Calculated properties

tricarbonyl(1,3-cyclohexadiene)ruthenium adsorbed on dried amorphous SiO2, with strained, exposed Si and 1.4 free OH per nm², intact molecule, surface coverage 0.69 nm^-2; r2SCAN+rVV10 (remark: one small patch, and a learned potential made the glass; the surface is metastable, as it has a lower form); substrate deformation energy E_def,sub: 0.07 eV; energy cost of distorting the adsorbate from its free geometry to its adsorbed geometry: 0.02 eV; adsorbate-surface interaction energy relative to the deformed fragments: -0.86 eV; non-local dispersion part of the adsorption energy: -0.51 eV
Cr(CO)6 on clean Si(100)-p(2×2) with buckled dimers, intact molecule, surface coverage 0.85 nm^-2; r2SCAN+rVV10; substrate deformation energy E_def,sub: 0.47 eV; energy cost of distorting the adsorbate from its free geometry to its adsorbed geometry: 2.52 eV; adsorbate-surface interaction energy relative to the deformed fragments: -3.70 eV; non-local dispersion part of the adsorption energy: -0.44 eV